Simulation summary

PET-MAD-S 1.6 (machine-learned potential) gives GeSi3Ta2 [Amm2, orthorhombic] a bulk modulus K of 153 GPa.
MACE-MPA-0 (machine-learned potential) predicts that scandium orthotantalate [I-4m2, tetragonal] has a bulk modulus K of 165 GPa.
SevenNet-l3i5+D3(BJ) (machine-learned potential) predicts that CsKRb2S2 [P-4m2, tetragonal] has a bulk modulus K of 17 GPa.
r2SCAN predicts that CN3Ti4 [Cmmm, orthorhombic] has a bulk modulus K of 287 GPa.